{"compound": "IrPSe", "space_group": "P213, No. 198", "system": "temperature: 300", "method": "DFT-r2SCAN", "largest eigenvalue of κ_lat (r2SCAN, phonon BTE, T = 300 K) [W/mK]": 39.44, "mean κ_lat at room temperature with no phonon–isotope scattering (r2SCAN phonon BTE) [W/mK]": 41.11, "r2SCAN BTE 4ph share of heat-carrying phonon scattering at room temperature [%]": 2.2, "phonon mean-free-path at a normalised accumulated thermal conductivity of 0.5 at room temperature (Peierls–Boltzmann equation, r²SCAN) [nm]": 169.3, "aa component of the lattice thermal conductivity tensor at room temperature (BTE with r2SCAN force constants) [W/mK]": 39.44, "BTE-calculated b-direction phonon thermal conductivity κph at room temperature in r2SCAN [W/mK]": 39.44}
{"compound": "Ni3Pt3Rh4Ir2O18", "space_group": "P3, No. 143", "method": "HSE06, on the structure from r²SCAN+U", "electronic contribution to the dielectric constant": 8.58}
{"compound": "RhIrWO6", "space_group": "P321", "method": "r²SCAN+U", "theoretical density [g/cc]": 9.92, "E_hull (compound itself excluded from the hull) [meV per atom]": 74}
{"compound": "WAs2Te2", "space_group": "P3m1", "method": "r²SCAN+rVV10", "E_form [eV atom⁻¹]": -0.04}
{"compound": "Cu2CdP8", "space_group": "P21/c, No. 14", "method": "r²SCAN+rVV10", "theoretical density [g/cc]": 4.12, "E_hull (compound itself excluded from the hull) [meV per atom]": 23, "cohesive energy [eV atom⁻¹]": 3.59}
{"compound": "Li2TaNbO4", "space_group": "Pmma, No. 51", "method": "r²SCAN+rVV10", "magnetization M [μ_B/atom]": 0.00}
{"compound": "NiNb2O6", "space_group": "Pbcn", "method": "r²SCAN+U", "theoretical density [g/cc]": 5.61, "E_hull (compound itself excluded from the hull) [meV per atom]": -41}
{"compound": "CoNi4Be8", "space_group": "C2/m, No. 12", "method": "DFT-r2SCAN", "compression modulus [GPa]": 181}
{"compound": "TiSnO3", "space_group": "R3m, No. 160", "method": "r²SCAN with the gap of HSE06, with independent particles", "imaginary part of the film's refractive index at 633 nm": 0.00, "633 nm refractive index (RI) of the film": 2.63}
{"compound": "MgZnO2", "space_group": "P3m1, No. 156", "method": "DFT-HSE06", "E_form [eV atom⁻¹]": -2.13}
{"compound": "NaCa2Lu2AsSe2S2", "space_group": "C2/m, No. 12", "method": "r²SCAN+rVV10", "shear modulus μ [GPa]": 43, "Young's modulus (Y) [GPa]": 106}
{"compound": "V2Ni2Ga2Ge7(010) surface", "space_group": "Imm2, No. 44", "system": "treated as non-magnetic", "method": "DFT-r2SCAN", "E_surf [J/m2]": 1.24}